A sheet of Bi4SSe5 in Pm (1 layer) was studied in PBE+D3(BJ), where its formation energy per atom equals -0.3 eV per atom. Within RPBE, Cd2Te3Zn in Cc is found to have a calculated VBM–CBM gap of 1.0 eV.